{"formula": "Al2GaY", "sg": "P4/mmm, no. 123", "case": "Pb atom occupying an Al lattice site (Pb(Al)), 1 of 16 replaced", "xc": "r2SCAN+SOC", "average DOS within approximately ±0.4 eV of the Fermi level [states/eV per atom]": 0.336}